Computed values

Formula, Symmetry, Case, Theory, Remark, Result
the reaction P2* → 2 P* on Al/Rh-terminated RhAl(110), -, -, harmonic transition-state theory on optB88-vdW//rev-vdW-DF2, the same calculation in rev-vdW-DF2 missed its lab check on barriers, "log10 of the backward rate constant in s⁻¹ (300 °C, per site at unit coverages) 8.1"
β-Si3N4, P63/m, "interstitial C, charge -1, spin 1/2, about Cs symmetry, nucleus: Si with 4 N at 1.73 to 1.74 Å, 4.8 Å from the atom with the most spin, mean of 2 alike", PBEsol on HSE06 geometries, -, net spin on the atom (in its Voronoi cell) 0.002 electrons